elemental silver (Ag) (space group Fm-3m), ledge along [1-10] on the (110)-oriented surface, unreconstructed, one layer high, from the vicinal (7 7 -1) surface with terraces 14.2 Å wide by GGA-PBEsol -> lowering of the step energy by relaxation (per period) 11 meV, number of missing neighbours per period (within 3.44 Å, beyond the terraces') 0.0, step period 2.87 Å, step height 1.43 Å
W (space group Im-3m), step along [1-10] on the (110) surface, unreconstructed, one layer high, from the vicinal (7 7 -2) surface with terraces 11.1 Å wide by GGA-PBEsol -> lowering of the step energy by relaxation (per period) 437 meV, number of missing neighbours per period (within 3.28 Å, beyond the terraces') 4, step period 4.46 Å, step height 2.23 Å
RuAl (space group Pm-3m), step along [001] on the (110) surface, unreconstructed, one layer high, from the vicinal (320) surface with terraces 10.5 Å wide, lowest-energy edge termination in PBEsol at midway chemical potentials, whose least coordinated atom is Al with 8 neighbours, with 0.5 more Al atoms per period than the crystal and its terraces would have by GGA-PBEsol -> lowering of the step energy by relaxation (per period) 190 meV, number of missing neighbours per period (within 3.09 Å, beyond the terraces') 2, step period 2.98 Å, step height 2.11 Å
cobalt disilicide (CoSi<sub>2</sub>), close-packed A-step edge (square microfacet) on the (111) face, fluorite structure, unreconstructed, terrace ending in a whole Si-Co-Si layer, one layer high, from the vicinal (113) surface with terraces 5.4 Å wide, second lowest-energy edge termination in PBEsol at midway chemical potentials, whose least coordinated atom is Si with 5 neighbours, stoichiometric by GGA-PBEsol -> lowering of the step energy by relaxation (per period) 19 meV, number of missing neighbours per period (within 2.76 Å, beyond the terraces') 2.67, step period 3.76 Å, step height 3.07 Å
iridium (Ir) (space group Fm-3m), ledge along [011] on the (100)-oriented surface, unreconstructed, one layer high, from the vicinal (3 -1 1) surface with terraces 4.1 Å wide by GGA-PBEsol -> lowering of the step energy by relaxation (per period) 78 meV, number of missing neighbours per period (within 3.25 Å, beyond the terraces') 1, step period 2.71 Å, step height 1.92 Å
Mo (space group Im-3m), step along [010] on the (100) surface, unreconstructed, one layer high, from the vicinal (301) surface with terraces 4.7 Å wide by GGA-PBEsol -> lowering of the step energy by relaxation (per period) 58 meV, number of missing neighbours per period (within 3.25 Å, beyond the terraces') 1, step period 3.13 Å, step height 1.56 Å
ruthenium metal (Ru) (space group P6<sub>3</sub>/mmc), ledge along [-12-10] on the (10-10)-oriented surface, unreconstructed, terrace ending in a close pair of planes, one layer high, from the vicinal (20-21) surface with terraces 8.5 Å wide, second lowest-energy edge termination in PBEsol, whose least coordinated atom is Ru with 6 neighbours by GGA-PBEsol -> lowering of the step energy by relaxation (per period) 281 meV, number of missing neighbours per period (within 3.15 Å, beyond the terraces') 3, step period 2.69 Å, step height 2.33 Å
aluminum (Al) (space group Fm-3m), ledge along [010] on the (100)-oriented surface, unreconstructed, one layer high, from the vicinal (401) surface with terraces 8.0 Å wide by GGA-PBEsol -> lowering of the step energy by relaxation (per period) 46 meV, number of missing neighbours per period (within 3.41 Å, beyond the terraces') 2, step period 4.02 Å, step height 2.01 Å
rhodium metal (Rh) (space group Fm-3m), ledge along [011] on the (100)-oriented surface, unreconstructed, one layer high, from the vicinal (11 -1 1) surface with terraces 14.7 Å wide by GGA-PBEsol -> lowering of the step energy by relaxation (per period) 53 meV, number of missing neighbours per period (within 3.20 Å, beyond the terraces') 1, step period 2.67 Å, step height 1.89 Å
copper (Cu) (space group Fm-3m), open [11-2] step on the (111) surface, unreconstructed, one layer high, from the vicinal (465) surface with terraces 12.6 Å wide by GGA-PBEsol -> lowering of the step energy by relaxation (per period) 91 meV, number of missing neighbours per period (within 3.03 Å, beyond the terraces') 4, step period 4.37 Å, step height 2.06 Å